When PbSn (R-3m) (-1.5% biaxial strain in the (10-10) plane) is calculated with MACE-MPA-0 (machine-learned potential), the total energy per atom referenced to zero strain is 2.082 meV/atom and the direction-averaged in-plane stress σip (positive for tension) is -0.732 GPa.